When a surface O atom (bonded to 3 Hf; 4.7 Å below the adsorbate-free surface's top heavy atom; one of 2 alike) beside intact adsorbed MgCp2 on fluorinated monoclinic HfO2(-111), with 18.3 F per nm² (coverage 0.76 per nm²) is calculated with r²SCAN ΔSCF on r²SCAN+rVV10 geometries (remark: its lab check passed, but had no case like this; the surface is metastable, as it has a lower form; partly dissociated, with a bond stretched by over 18%; a bond of the surface opens), the core-level O 1s binding energy (from the vacuum level of the adsorbate-free surface, calibrated to one measured line) is 537.37 eV, the core-level O 1s binding-energy shift (relative to the substrate's own line) is -0.47 eV, the initial-state part of the O 1s shift (relative to the substrate's own line) is -0.34 eV and the final-state (screening) part of the O 1s shift (relative to the substrate's own line) is -0.13 eV.